At the HISS+SOC level, the (001) surface of PtS2 (Fd-3m) (7.5 Å film) shows a computed smallest direct gap of 1.036 eV. When bulk BaF2 (fluorite, Fm-3m) is measured, the smallest direct gap is 11.0 eV (single crystal, Γ15-Γ1 interband transition, above exciton peak, reflection spectra). According to HISS+SOC, fluorite-type barium fluoride(110) (d_slab = 10.9 Å) has a computed smallest direct gap of 8.115 eV. At the HSE06 level, La₃NOS₂ (C2/m) shows a computed smallest direct gap of 2.954 eV. According to HSE06, a (101̄0)-oriented film of AlSiO₃ (about 8 Å thick, orientation given in the ordered crystal's axes, with sulfur in place of the outermost oxygen) has a computed smallest direct gap of 4.435 eV. At the vdW-DF-C09 level, the (001) surface of LiBaGaP2 (C2/m) (8.3 Å film) shows a computed smallest direct gap of 0.945 eV. According to HISS, the (001) surface of clinopyroxene CaZnGe2O6 (C2/c) (10.5 Å film) has a computed smallest direct gap of 5.410 eV. At the HSE06+D3(BJ) level, a free-standing 2D crystal of HfTeSe₄ (P2/m) (4 ML) shows a computed smallest direct gap of 1.313 eV. At the HSE06 level, LaHS₂(010) (P2₁/m) (d_slab = 13.2 Å) shows a computed smallest direct gap of 3.765 eV.